{"compound": "SnGeO2S2", "space_group": "Cmmm", "method": "DFT-PBE", "a [Å]": 6.667, "cell length b [Å]": 8.427, "c lattice constant [Å]": 3.405, "mass density [g/cc]": 4.991, "average nearest-neighbor distance [Å]": 2.150, "shortest Ge–neighbor distance in the first coordination shell [Å]": 2.032}
{"compound": "cubic MgPb2TeO6", "method": "AM05", "conduction-band effective mass [m0]": 0.47}
{"compound": "bismuth bromide", "system": "2D sheet", "method": "HSE06@PBE", "ionization potential (IP) [eV]": 7.70}
{"compound": "Al4AsSb3", "space_group": "R3m", "system": "+3% biaxial strain in the (0001) plane", "method": "DFT-PBEsol", "computed Eg^dir [eV]": 0.256}